Calculated properties

Cd3HgSTe3 in Ima2, #46 by DFT (LDA) -> formation energy -0.35 eV per atom
Rb3Na2Br5 in I4/mmm, #139 by RPBE -> volume 40.8 Å³ per atom
SrLaGaO4 in I4mm, -1.5% biaxial strain in the (110) plane by DFT (PBEsol) -> energy relative to the unstrained cell 5.819 meV/atom, mean in-plane stress, positive in tension -4.500 GPa
BaAl2HfO6 in P4/mmm, #123, under 7.5 GPa pressure by revTPSS (remark: doubtful) -> hole mass (harmonic mean over directions) 1.764 m_e